First-principles data

Compound; Space group; Theory; Result
Hf3RuAl3Ge2; P-62m; r²SCAN; "field gradient Vzz (Hf) 11.9 ×10²¹ V/m²; field gradient's asymmetry (Hf) 0.74; quadrupole coupling size (Hf) 969 MHz; highest NQR line (Hf) 196 MHz; field gradient Vzz (Al) -2.73 ×10²¹ V/m²; field gradient's asymmetry (Al) 0.43"
LaHfSe3; C2/m; r2SCAN+rVV10; "field gradient Vzz (La) 4.07 ×10²¹ V/m²; field gradient's asymmetry (La) 0.77; quadrupole coupling size (La) 20.3 MHz; highest NQR line (La) 4.07 MHz; field gradient Vzz (Hf) -5.49 ×10²¹ V/m²; field gradient's asymmetry (Hf) 0.42"
VSnSe₂; No. 194; r²SCAN; "field gradient Vzz (Se) 3.46 ×10²¹ V/m²; field gradient's asymmetry (Se) 0.35"
SnAuSr; No. 12; r²SCAN; "field gradient Vzz (Sr) 1.69 ×10²¹ V/m²; field gradient's asymmetry (Sr) 0.71; quadrupole coupling size (Sr) 12.4 MHz; highest NQR line (Sr) 1.98 MHz; field gradient Vzz (Sn) 14.4 ×10²¹ V/m²; field gradient's asymmetry (Sn) 0.13"
CaFe4O6; Cmcm; r2SCAN+U; "field gradient Vzz (Ca) 3.08 ×10²¹ V/m²; field gradient's asymmetry (Ca) 0.12; quadrupole coupling size (Ca) 3.04 MHz; highest NQR line (Ca) 0.651 MHz"
SnHfScC; No. 164; r²SCAN; "field gradient Vzz (Sc) 1.81 ×10²¹ V/m²; field gradient's asymmetry (Sc) 0.00; quadrupole coupling size (Sc) 9.60 MHz; highest NQR line (Sc) 2.06 MHz; field gradient Vzz (Hf) 6.33 ×10²¹ V/m²; field gradient's asymmetry (Hf) 0.00"
tungsten tetrabromide oxide; No. 79; r2SCAN+rVV10; "field gradient Vzz (Br) 25.6 ×10²¹ V/m²; field gradient's asymmetry (Br) 0.10; quadrupole coupling size (Br) 191 MHz; highest NQR line (Br) 95.8 MHz"
Gd2RhAu; Amm2; r²SCAN; "field gradient Vzz (Rh) -3.46 ×10²¹ V/m²; field gradient's asymmetry (Rh) 0.31"
ZnPt₇Ca₂P₃; No. 119; r²SCAN; "field gradient Vzz (Ca) 0.43 ×10²¹ V/m²; field gradient's asymmetry (Ca) 0.19; quadrupole coupling size (Ca) 0.420 MHz; highest NQR line (Ca) 0.090 MHz; field gradient Vzz (Zn) 0.16 ×10²¹ V/m²; field gradient's asymmetry (Zn) 0.00"
Pd₂AgTe₂; No. 12; r²SCAN; "field gradient Vzz (Ag) 5.69 ×10²¹ V/m²; field gradient's asymmetry (Ag) 0.01; field gradient Vzz (Pd) 2.81 ×10²¹ V/m²; field gradient's asymmetry (Pd) 0.01; quadrupole coupling size (Pd) 44.9 MHz; highest NQR line (Pd) 13.5 MHz"
BaBiS2F; P4/nmm; r2SCAN+rVV10; "field gradient Vzz (Ba) 3.05 ×10²¹ V/m²; field gradient's asymmetry (Ba) 0.00; quadrupole coupling size (Ba) 17.4 MHz; highest NQR line (Ba) 8.71 MHz; field gradient Vzz (Bi) -67.7 ×10²¹ V/m²; field gradient's asymmetry (Bi) 0.00"
PdAg₂Rb₃Cl₉; No. 164; r2SCAN+rVV10; "field gradient Vzz (Ag) 0.60 ×10²¹ V/m²; field gradient's asymmetry (Ag) 0.00"
AlFe₂Cl₈; No. 12; r2SCAN+U+rVV10; "field gradient Vzz (Fe) 6.03 ×10²¹ V/m²; field gradient's asymmetry (Fe) 0.46; field gradient Vzz (Al) 1.10 ×10²¹ V/m²; field gradient's asymmetry (Al) 0.16; quadrupole coupling size (Al) 3.91 MHz; highest NQR line (Al) 1.17 MHz"
In₄Mg₅; No. 139; r²SCAN; "field gradient Vzz (In) -3.61 ×10²¹ V/m²; field gradient's asymmetry (In) 0.82; quadrupole coupling size (In) 67.3 MHz; highest NQR line (In) 10.6 MHz"
Mn₂Y₂C₃; No. 12; r²SCAN; "field gradient Vzz (Y) 9.94 ×10²¹ V/m²; field gradient's asymmetry (Y) 0.17; field gradient Vzz (Mn) -4.10 ×10²¹ V/m²; field gradient's asymmetry (Mn) 0.10; quadrupole coupling size (Mn) 32.7 MHz; highest NQR line (Mn) 9.79 MHz"
Li2RaSe2; I4/mmm; r²SCAN; "field gradient Vzz (Li) 0.00 ×10²¹ V/m²; field gradient Vzz (Ra) -2.68 ×10²¹ V/m²; field gradient's asymmetry (Ra) 0.00; field gradient Vzz (Se) -1.11 ×10²¹ V/m²; field gradient's asymmetry (Se) 0.00"